Simulation summary

tricalcium dinitride (Ca₃N₂) (Ia3̄); DFT-HSE06; calculated band gap 2.0 eV [expt.: band gap = 1.55 eV (α, anti-bixbyite)]